First-principles data

clean Si(001)-2×1, reaction Si3H8(g) → SiH(SiH3)2* + H* (dissociative adsorption; SiH(SiH3)2 goes to the Ge atom and H to the Si atom) at neighbouring atoms of two dimers in one row (bare Si and bare Ge), 2.36 nm² cell; rev-vdW-DF2//r2SCAN+rVV10 (remark: not checked against measurements); adsorption energy prior to reaction, negative for binding -0.76 eV